Crystal, Space group, System, Theory, Remark, Result
caesium bromide (CsBr), No. 221, lattice parameters set to TlBr values, DFT (PBEsol), -, average nearest-neighbor distance 3.385 angstrom; average distance from the Cs site to its 8 nearest neighbors 3.385 angstrom
GeSSnTe, No. 160, "ε_biax = -3.6% in the (0001) plane, all other strains zero", DFT (PBEsol), -, average nearest-neighbor distance 2.749 angstrom; d_min(Sn–first shell) 2.709 angstrom; maximum distance from Sn to its first-shell neighbors 2.709 angstrom
LaYLu2O6, R32, on the lattice of LaYSc2O6, DFT (PBE), -, average nearest-neighbor distance 2.140 angstrom; average distance from the Lu site to its 6 nearest neighbors 2.126 angstrom
S6Sn2Ti, No. 164, "ε_biax = +2.4% in the (0001) plane, all other strains zero", PBE+D3(BJ), -, average nearest-neighbor distance 2.550 angstrom; d_min(Ti–first shell) 2.483 angstrom; maximum distance from Ti to its first-shell neighbors 2.483 angstrom
YNbO4, I-4m2, "+2.4% biaxial strain in the (100) plane, other dimensions held", DFT (PBEsol), -, average nearest-neighbor distance 2.029 angstrom; d_min(Y–first shell) 2.174 angstrom; maximum distance from Y to its first-shell neighbors 2.191 angstrom
GaAlN2, P3m1, "+2% biaxial strain in the (0001) plane, other dimensions held", DFT (PBEsol), -, average nearest-neighbor distance 1.932 angstrom; d_min(Ga–first shell) 1.963 angstrom; maximum distance from Ga to its first-shell neighbors 1.979 angstrom
Mg4PdZn, No. 12, "ε = +1% along [010], all other strain components zero", DFT (PBE), -, average nearest-neighbor distance 2.778 angstrom; d_min(Pd–first shell) 2.761 angstrom; maximum distance from Pd to its first-shell neighbors 2.776 angstrom
ordered HgS0.5Se0.5, No. 160, lattice parameters set to Cd2SSe values, DFT (PBEsol), -, average nearest-neighbor distance 2.551 angstrom; average distance from the Hg site to its 4 nearest neighbors 2.582 angstrom
FeGaO3, No. 155, "ε_biax = +2.4% in the (11-20) plane, all other strains zero", DFT (PBE), not the ground state, average nearest-neighbor distance 1.987 angstrom; d_min(Ga–first shell) 1.970 angstrom; maximum distance from Ga to its first-shell neighbors 2.174 angstrom
Bi2InSbSe6, -, 2D form, DFT (PBEsol), -, average nearest-neighbor distance 2.791 angstrom; thickness d from the bottommost to the topmost atom 6.822 angstrom; cell length a 4.038 angstrom; unit-cell parameter b 7.024 angstrom; average first-shell bond length around the Se site 2.890 angstrom
CoMg2O4Zn, No. 99, lattice parameters set to Mg2CdZnO4 values, DFT (PBEsol), -, average nearest-neighbor distance 2.183 angstrom; average distance from the Co site to its 6 nearest neighbors 2.196 angstrom
Cd4HgSe5, P3m1, on the lattice of Cd4HgS5, DFT (PBEsol), -, average nearest-neighbor distance 2.530 angstrom; average distance from the Se site to its 4 nearest neighbors 2.531 angstrom
NbS4Sn, -, 2D form, DFT (PBE), -, average nearest-neighbor distance 2.504 angstrom; thickness d from the bottommost to the topmost atom 2.886 angstrom; cell length a 3.556 angstrom; unit-cell parameter b 6.495 angstrom; average distance from the Nb site to its 6 nearest neighbors 2.492 angstrom
GeO4Ti, No. 113, "ε_biax = -2.25% in the (001) plane, all other strains zero", DFT (r2SCAN), -, average nearest-neighbor distance 1.877 angstrom; d_min(Ti–first shell) 1.913 angstrom; maximum distance from Ti to its first-shell neighbors 1.947 angstrom
octalithium plumbate (Li8PbO6), No. 148, under +6.75% shear between [1-100] and [0001], DFT (PBEsol), -, average nearest-neighbor distance 1.926 angstrom; d_min(Li–first shell) 1.852 angstrom; maximum distance from Li to its first-shell neighbors 2.139 angstrom
platinum monosilicide (PtSi), No. 198, lattice parameters set to NiSi values, DFT (PBEsol), -, average nearest-neighbor distance 2.287 angstrom; average distance from the Pt site to its 7 nearest neighbors 2.388 angstrom